DFT results

GaN (space group P63mc), wurtzite structure, in biaxial tension in (10-10), equal strains in the plane, free along its normal / DFT (r2SCAN) / biaxial modulus (at small strain) 401 GPa
orthorhombic NiSi (nickel monosilicide) (space group #62), MnP-type structure, axes b < a < c, in biaxial tension in (010), equal strains in the plane, free along its normal / DFT (r2SCAN) / biaxial modulus (at small strain) 144 GPa